First-principles data

beta-gallium oxide (space group C2/m), complex formed by magnesium replacing gallium and indium replacing gallium, charge +1, spin 1, on the Ga site with 6 O at a mean 2.00 Å and the Ga site with 6 O at a mean 2.00 Å, about C1 symmetry, nucleus: Ga with 4 O at 1.81 to 1.92 Å, 1.92 Å from the atom with the most spin by PBEsol on HSE06 geometries → quadrupole coupling eQVzz/h of ⁶⁹Ga 24.2 MHz, net spin on the atom (in its Voronoi cell) -0.003 electrons
wurtzite GaN (space group P63mc), Li on Ga's site next to interstitial Li, charge +1, spin 1, about Cs symmetry, nucleus: Ga with 4 N at 1.93 to 1.94 Å, 1.94 Å from the atom with the most spin by PBEsol on HSE06 geometries → quadrupole coupling eQVzz/h of ⁶⁹Ga 9.93 MHz, net spin on the atom (in its Voronoi cell) -0.002 electrons
B1 magnesium oxide, complex formed by an oxygen vacancy and gallium replacing magnesium, charge 0, spin 1/2, about C4v symmetry, nucleus: Ga with 5 O at 2.23 to 2.34 Å, part of the defect and with the most spin by r2SCAN on HSE06 geometries → quadrupole coupling eQVzz/h of ⁶⁹Ga -18.0 MHz, net spin on the atom (in its Voronoi cell) 0.224 electrons
sapphire (alumina), complex formed by interstitial copper and gallium replacing aluminum, charge +2, spin 1/2, about C1 symmetry, nucleus: Ga with 6 O at 1.86 to 2.17 Å, part of the defect, 3.76 Å from the atom with the most spin by HSE06 → quadrupole coupling eQVzz/h of ⁶⁹Ga 15.4 MHz, field-gradient asymmetry η 0.55, net spin on the atom (in its Voronoi cell) 0.002 electrons, net p spin on the atom (in its PAW sphere) 0.001 electrons, net d spin on the atom (in its PAW sphere) 0.001 electrons